DFT results

1. RaGa2Te4 [I422]: r²SCAN+rVV10 mean Bader atomic volume of radium 33.3 Å³, mean Bader atomic volume of gallium 17.1 Å³, mean Bader atomic volume of tellurium 45.3 Å³